Computed values

Calculations on BaSrAl2Ge2 (P-3m1, No. 164) with r²SCAN yield a ρλ figure of merit along the worst transport axis of 36.8 ×10⁻¹⁶ Ω m².

Calculations on Ti3VPd (Ima2, No. 46) with r²SCAN yield a ρλ figure of merit along the worst transport axis of 38.8 ×10⁻¹⁶ Ω m² and a transport spin polarization P_t of 50 %.

Calculations on Ti2V2Al3 (Cmmm, No. 65) with r²SCAN yield a ρλ figure of merit along the worst transport axis of 21.8 ×10⁻¹⁶ Ω m².

Calculations on Ca2Au4ZnGe3 (P-4m2, No. 115) with r²SCAN yield a ρλ figure of merit along the worst transport axis of 17.9 ×10⁻¹⁶ Ω m².

With r²SCAN, we obtain for Hf2Rh (I4/mmm, No. 139) a ρλ figure of merit along the worst transport axis of 15.6 ×10⁻¹⁶ Ω m².

Calculations on Cu5Al (Amm2, No. 38) with r²SCAN yield a ρλ figure of merit along the worst transport axis of 13.0 ×10⁻¹⁶ Ω m².

With r²SCAN, we obtain for Pd5AuP (P4/mmm, No. 123) a ρλ figure of merit along the worst transport axis of 14.8 ×10⁻¹⁶ Ω m².

With r²SCAN, we obtain for Y5Cu2In (I4/mcm) a ρλ figure of merit along the worst transport axis of 23.8 ×10⁻¹⁶ Ω m² and a transport spin polarization P_t of -7 %.

Calculations on MgZr3Ru2 (P4/mmm, No. 123) with r²SCAN yield a ρλ figure of merit along the worst transport axis of 34.6 ×10⁻¹⁶ Ω m².

With r²SCAN, we obtain for Sr2IrSnN (P4/mmm) a ρλ figure of merit along the worst transport axis of 16.3 ×10⁻¹⁶ Ω m².

With r²SCAN, we obtain for BaCaPd2In2 (P-3m1) a ρλ figure of merit along the worst transport axis of 28.9 ×10⁻¹⁶ Ω m².

With r²SCAN, we obtain for Ca3Pd7Zn2 (R-3m, No. 166) a ρλ figure of merit along the worst transport axis of 22.2 ×10⁻¹⁶ Ω m².

Calculations on La6Sn2SbSe3 (C2/m) with r2SCAN+rVV10 yield a ρλ figure of merit along the worst transport axis of 59.8 ×10⁻¹⁶ Ω m².

Calculations on ZrTaRu2 (P4/mmm, No. 123) with r²SCAN yield a ρλ figure of merit along the worst transport axis of 9.69 ×10⁻¹⁶ Ω m² and a transport spin polarization P_t of 14 %.

Calculations on CaMnB4 (Pbam, No. 55) with r²SCAN yield a ρλ figure of merit along the worst transport axis of 67.9 ×10⁻¹⁶ Ω m².

With r²SCAN, we obtain for TaPtGa (P63/mmc, No. 194) a ρλ figure of merit along the worst transport axis of 18.0 ×10⁻¹⁶ Ω m².

Calculations on YZnGa (P63/mmc, No. 194) with r²SCAN yield a ρλ figure of merit along the worst transport axis of 33.1 ×10⁻¹⁶ Ω m².

Calculations on Ca2Rh3GaGe4 (P-4m2, No. 115) with r²SCAN yield a ρλ figure of merit along the worst transport axis of 34.0 ×10⁻¹⁶ Ω m².

Calculations on La8RuIn2 (C2/m) with r²SCAN yield a ρλ figure of merit along the worst transport axis of 32.4 ×10⁻¹⁶ Ω m².

With r²SCAN, we obtain for Ti2Ir3Pt3 (Pmmm) a ρλ figure of merit along the worst transport axis of 15.8 ×10⁻¹⁶ Ω m².

Calculations on YHf2Co2 (I4/mmm) with r²SCAN yield a ρλ figure of merit along the worst transport axis of 17.8 ×10⁻¹⁶ Ω m².

With r2SCAN+rVV10, we obtain for Sr2BiSb2 (Immm, No. 71) a ρλ figure of merit along the worst transport axis of 168 ×10⁻¹⁶ Ω m².

Calculations on Na2PaPuS4 (P2/m, No. 10) with r²SCAN yield a ρλ figure of merit along the worst transport axis of 238 ×10⁻¹⁶ Ω m² and a transport spin polarization P_t of 100 %.

With r²SCAN, we obtain for MgRhSb (Pnma) a ρλ figure of merit along the worst transport axis of 31.7 ×10⁻¹⁶ Ω m².